Computed values

1. Rb23Pb8Sc15O30 [#2]: r2SCAN+rVV10 average volume per atom 23.1 Å³/atom
2. Cs2P4O11 [#5]: DFT (r2SCAN) average volume per atom 20.9 Å³/atom
3. La5Cu4As4O4Cl2 [#139]: DFT (r2SCAN) average volume per atom 18.6 Å³/atom
4. Zr3SbH [Pm-3m]: DFT (r2SCAN) average volume per atom 17.8 Å³/atom
5. PdAs2O6 (palladium(II) metaarsenate) [#162]: r2SCANh average volume per atom 10.5 Å³/atom
6. Cs2NaSbF6 [#129]: r2SCAN+rVV10 average volume per atom 19.1 Å³/atom
7. Ca2PtAl [Amm2]: DFT (r2SCAN) average volume per atom 25.7 Å³/atom
8. BaLaCuMnO6 [#216]: DFT (r2SCAN) average volume per atom 11.7 Å³/atom